DFT results

Sr2ScNbO6 in I4/m, +1.5% uniaxial strain along [100]
functional: r2SCAN meta-GGA
strain energy per atom: 1.875 meV per atom
σ (uniaxial, tension positive): 3.248 GPa